| Formula | Case | Functional | Remark | Result |
|---|---|---|---|---|
| fcc Rh(100) with a F coverage of 7.8 atoms/nm², randomly deposited and annealed | mean of 2 samples, 116 Å² surface cell | r2SCAN | not checked against measurements | share of surface-reflected electrons that conserve k∥ 0.34; probability of electron reflection into another band 0.49 |
| Ru(0001) surface carrying 4.0 adsorbed fluorine atoms per nm², with no termination before adsorption | 0.76 nm² cell | r2SCAN+rVV10 | from a provisional projection | average ICOHP between an added F atom in an fcc hollow and its 3 bonded Ru neighbors -1.37 eV; average F-Ru bond order (ICOBI) for added F at an fcc hollow site bonded to 3 Ru 0.16 |
| IrO adsorbed on Ir(111) | - | rev-vdW-DF2 | - | shortest Ir-Ir bond length at the adsorbate/surface interface 2.47 angstrom; Ir-O bond length of the adsorbed species 1.71 angstrom |
| InGaZnO4 (amorphous) | O atom (bonded to 2 Ga and 3 Zn; to 2 Ga and 2 Zn without the defect; 3.16 Å from the defect) at an O vacancy holding one H (charge -1; as H on metal; the missing O was bonded to 1 In and 3 Zn; nearest metals In at 1.4 Å, Zn at 2.2 Å, Zn at 2.4 Å, Zn at 3.0 Å and In at 3.2 Å) | HSE06 on r2SCAN geometries | such values missed their lab check; a learned potential made the glass; metals trap two of the electrons, and in HSE06 such forms are almost never as stable as charge +1; includes a lasting rearrangement of the glass | ¹⁷O quadrupolar coupling constant C_Q -2.19 MHz |
| Co solute at the Σ13 (510)/[001] symmetrical tilt grain boundary of fcc Cu | substituting on the most open Cu site, one solute atom per 0.98 nm² | r2SCAN | this method missed its lab check | impurity segregation energy with respect to the substitutional position in bulk Cu (negative = attractive) -0.12 eV |
| rutile TiO2 with 1 Y for Ti and 1 P for Ti in 8 formula units | lowest arrangement found, stress-free, space group P1, the ideal rutile cell's axes a ≤ b | r2SCAN+rVV10 | not checked against measurements; undoped rutile TiO2 comes out much too soft; includes local shifts around the defects | average polar displacement of Ti along a 0.062 angstrom; avg. Ti polar shift ∥ b 0.013 angstrom; average polar displacement of Ti along c 0.098 angstrom |
| magnesium aluminium oxide spinel | In dopant on a Mg site | HSE06 | this method missed its lab check on levels | ZPL energy for hole capture by the 0 charge state 5.86 eV; reorganization energy for hole capture by the q = 0 defect 1.15 eV; average phonon energy for hole capture in charge state 0 90 meV; S (Huang–Rhys, lower bound) for h⁺ capture at q = 0 12.8; classical barrier ΔEb for non-radiative hole capture in the 0 charge state 4.83 eV; photoluminescence peak energy for radiative recombination of a valence-band hole with the defect in charge state 0 4.71 eV |
| the gas-phase reaction [Mg(NEt2)2]2 → 2 Mg(NEt2)2 | - | a collision-limit estimate on ωB97M-V//PBE0-D3(BJ) | not checked against measurements | log10(k∞,max/s⁻¹) at 200 °C -4.1; log10(k∞,max/s⁻¹) at 300 °C 0.2; log10(k∞,max/s⁻¹) at 400 °C 3.3 |
| the reaction CH3NH2* → CH2NH2* + H* on N/Ti-terminated TiN(100) | - | RPBE//rev-vdW-DF2 | - | activation energy from the adsorbed reactant 1.76 eV; transition-state energy referenced to the vapour-phase reactant 1.40 eV |
| gaseous IrBr(CO)3 | name: bromotricarbonyliridium | ωB97M-V//ωB97X-D3(BJ) | - | r_rms of the extra electron's orbital in the relaxed anion 2.3 angstrom |
| one chlorine atom incorporated on the silicon sublattice of CoSi2 at 3.8 Å below the Co/Si-terminated (110) face | - | rev-vdW-DF2 | - | z(Cl) − z(top atoms of clean surface) -3.77 angstrom; off-centre displacement of the chlorine atom 0.11 angstrom; minimum Cl–Co interatomic distance 2.28 angstrom; minimum Cl–Si interatomic distance 2.73 angstrom; AIM atomic charge q_Cl -0.49 e; largest atomic displacement in the host lattice 0.18 angstrom |
| the reaction Mo((CH3)3CN)2(N(CH3)2)2(NH3)* → Mo((CH3)3CN)2(N(CH3)2)2* + NH3* on Mo/N-terminated β-Mo2N(001) | - | harmonic transition-state theory on r2SCAN+rVV10//rev-vdW-DF2 | the same calculation in rev-vdW-DF2 missed its lab check on barriers; the program warned about an electronic state | log10 of the forward rate coefficient in s⁻¹ at 200 °C 8.7; log10 of the forward rate coefficient in s⁻¹ at 300 °C 9.8; log10 of the forward rate coefficient in s⁻¹ at 400 °C 10.5; log10 of the backward rate constant in site⁻¹ s⁻¹ at 300 °C and unit coverages 0.4 |
| wurtzite ZnO with Li on 8.33% of the cation sites and In on 8.33% of the cation sites | stress-free, one quasi-random Zn40Li4In4O48 cell | LDA | the same calculation in r2SCAN+rVV10 missed its lab check; the gap is narrow, which makes responses unsure | ε∞ (E ⊥ c) 5.31; ε∞,∥ 5.34 |
| a-Ga-Zn-O (Ga:Zn = 5:1) containing an H_i defect | 174-atom sample no. 8, Fermi level at the conduction band minimum, against ½H2 | HSE06 (relaxed in HSE06) | a learned potential made the glass; not checked against measurements | formation energy at the most stable site in charge state +1 -0.16 eV; formation energy of the charge -1 defect at its most stable site, with only hydrides counted in the -1 state 0.30 eV; lowest formation energy over all sites for a hydroxyl next to two trapped electrons at charge -1 0.12 eV |
| wurtzite GaN with Zn on 8.33% of the cation sites and Zr on 8.33% of the cation sites | (0001) film at 0% biaxial strain, one quasi-random Ga40Zn4Zr4N48 cell | HSE06 on r2SCAN+rVV10 geometries | this method missed its lab check | calculated energy gap (counting any defect levels) 2.92 eV |
| a free-standing (112) film of 8 cation layers cut from tetragonal (P42/nmc) HfO2 | indexed on a 3.6 × 3.6 × 5.2 Å cell, with 1 × (3 O replaced by 2 N) on each face per 36 Å² cell | LDA on r2SCAN+rVV10 geometries | not checked against measurements; the film left that phase as it relaxed, and what it became depends on the search | excess energy normalised to surface area, averaged over both sides, taking the crystal and free NH3 and H2O at 0 K as zero 3.691 J/m^2; energy with respect to the bulk monoclinic (P21/c) phase and isolated NH3 and H2O molecules at 0 K 1161.9 meV per cation; oxygen-to-nitrogen exchange reaction energy of the bare film with NH3, evolving H2O, per 3 O replaced by 2 N (negative when favoured) 4.038 eV; size of the vacuum-level shift from one face to the other 0.02 eV |